First-principles data

r2SCAN+rVV10//rev-vdW-DF2 gives the reaction Ti(N(CH3)2)* → Ti* + N(CH3)2* on Al-terminated γ-TiAl(110) (remark: the same calculation in rev-vdW-DF2 missed its lab check; the energy of spin polarization is rev-vdW-DF2's; the slab's lower magnetic state isn't used) a forward activation barrier from the adsorbed reactant of 1.15 eV.
binary-encounter-Bethe (BEB) theory on Hartree-Fock orbitals with an ωB97M-V threshold gives gaseous S(NH2)2 (name: diamidosulfur) (remark: not checked against measurements) a total electron-impact ionization cross section at 70 eV of 8.61 Å², a total electron-impact ionization cross section at 100 eV of 8.36 Å², a total electron-impact ionization cross section at 200 eV of 6.61 Å², a total electron-impact ionization cross section at 500 eV of 3.87 Å² and a total electron-impact ionization cross section at 1000 eV of 2.34 Å².
transition-state theory on r2SCAN+rVV10 with PBEsol's prefactor gives a single Rh adatom at a B-type step on Rh(111) with Ru in every other edge site (remark: this method missed its lab check on barriers; the slab's magnetism may be an artefact; the added element's arrangement is assumed; the prefactor is assumed, and may be tenfold off) a Γex per path for step descent at 25 °C of 9.1e+09 s⁻¹, a Γex per path for step descent at 100 °C of 2.8e+10 s⁻¹ and a Γex per path for step descent at 250 °C of 9.9e+10 s⁻¹.
ωB97M-V//r2SCAN+rVV10 with a CCSD(T) cluster correction predicts that the reaction BCl3(g) + H* → BCl2* + HCl(g) (exchange with a surface group; the two bonds swap partners) at a surface Ge atom on H-covered Ge(111) (1.25 nm² cell) (remark: not checked against measurements) has an activation energy from the adsorbed state of 1.45 eV, a transition-state energy relative to the separated reactants of 1.33 eV, an Ea,rev (from adsorbed products) of 1.07 eV and a ΔE‡_overall, largest rise from any state to a subsequent one, desorption step included of 1.45 eV.
r2SCAN gives an In atom (with a share of the trapped electrons; neighbours O at 2.08, 2.16 and 2.18 Å; nearest metal Ga at 2.69 Å; 3.93 Å from the defect) at interstitial H (charge -1; as a hydroxyl; nearest metals In at 2.4 Å, In at 2.5 Å, In at 2.9 Å, Ga at 2.9 Å and Ga at 3.3 Å) in amorphous In-Ga-Zn oxide (In:Ga:Zn = 3:1:1) (remark: such values missed their lab check, which had only other elements; a learned potential made the glass; metals trap two of the electrons, and in HSE06 such forms are almost never as stable as charge +1) a ¹¹⁵In quadrupole coupling C_Q (eQV_zz/h) of -279 MHz and a quadrupolar asymmetry of 0.77.
r2SCAN+rVV10 predicts that AlCl3 adsorbed on an α-cristobalite SiO2(101) slab carrying 4.9 OCH3 per nm² (0.61 intact molecules per nm²) (remark: at best metastable, as a reacted form is lower in r2SCAN+rVV10) has a Q_Bader(adsorbate), net of 0.02 e and an E_vac(after adsorption) − E_vac(before adsorption) of 0.94 eV.
ωB97X-D3(BJ) predicts that gaseous MoMeCl5⁻ (doublet, anion of: pentachloro(methyl)molybdenum) has a lowest Hirshfeld spin population on a single Cl atom of -0.02 and a maximum Hirshfeld Nα − Nβ on one Cl atom of 0.05.
scalar-relativistic MP2 predicts that an isolated pair of neutral Mg and As atoms (lowest electronic state found, relative to the separate atoms) (remark: not checked against measurements; less sure, as one determinant describes the pair poorly) has a pair interaction energy at an interatomic distance of 0.2 Å of 7592.7 eV and a pair interaction energy at an interatomic distance of 2.2 Å of 0.242 eV.
rev-vdW-DF2 gives P replacing one Rh atom at a depth of 0.5 Å in Si-terminated RhSi(011) (MnP structure) (P relaxes to an off-site position, axes chosen so that b < a < c) a h_P above the clean-surface top atomic plane of 0.57 Å, a P off-centering distance of 1.41 Å, a P–Si NN distance of 2.30 Å, a P–Rh NN distance of 2.36 Å, a partial charge on P from Bader analysis of -0.79 e and a Δr_max (host atoms) of 1.08 Å.
PBEsol gives Ca-doped wurtzite ZnO with Ca on 8.33% of cation sites (cell and ions relaxed to zero stress, single Zn44Ca4O48 SQS cell) (remark: not checked against measurements) a squared thickness-mode coupling factor k_t² of 9.9 %.
HSE06 predicts that wurtzite GaN with Ca on 25% of the cation sites and Hf on 25% of the cation sites (stress-free, one quasi-random Ga24Ca12Hf12N48 cell) (remark: not checked against measurements) has an a-axis lattice constant of 3.457 Å and a lattice constant c of 5.310 Å.
optB88-vdW//rev-vdW-DF2 predicts that the reaction MoHCp(CO)* → MoH(Cp)* + CO* on Mo(110) (remark: this method puts whole depositions too far uphill) has an energy change of the surface reaction, each species adsorbed on its own of 0.70 eV.